Simulation summary

CrTiCN in P4/mmm by MACE-MPA-0 (machine-learned potential) (remark: not the ground state) -> volume per atom 8.9 Å³ per atom